Calculations on Ca solute in pentatitanium trisilicide (Ti5Si3) (space group P6_3/mcm) (rich limits from the elemental reference phases or the onset of spontaneous vacancy formation, neglecting secondary compound phases) with PBEsol on r²SCAN geometries (remark: the same calculation in r2SCAN missed its lab check; this route is in doubt) yield an equilibrium activation energy Q for diffusion via Ti vacancies in the Ti-rich limit, measured from its lowest-energy site of 5.68 eV and a Q (V_Ti mechanism, equilibrium, Si-rich, from the most stable site) of 4.33 eV.